DFT results

[DFT (LDA)] Ga2AlTl3S3Se3 (Cm, monoclinic) (remark: doubtful: it includes the strain energy of another functional's geometry): formation energy per atom = -0.40 eV atom⁻¹